First-principles data

formula  space group  case  method  remark  result
Cr1 N3 Zr2(0 1 0) slab  Immm, no. 71  6.7-Å-thick slab  DFT (PBEsol)  -  surface energy γ 1.4 J m⁻²
Ge2 Pd1 Ru1 Sr1(1 0 0) slab  I-4m2, no. 119  8.4-Å-thick slab  r2SCAN+SOC  -  WF 3.9 eV
Cd1 Sn3 Te4(1 1 0) slab  P4/mmm, no. 123  6.2-Å-thick slab  HISS  doubtful  conduction band minimum below the vacuum level 4.0 eV
Bi2 In4 S1 Se1  F222, no. 22  -  r2SCAN+rVV10  -  calculated bandgap energy 0.0 eV